First-principles data

With r²SCAN, we obtain for the (101) facet of Au4RuSc5 (P4/mmm, #123) (12.9 Å film) (remark: doubtful) a near-Fermi-level density of states (DOS, window half-width ≈ 0.2 eV) of 0.724 states/eV per atom.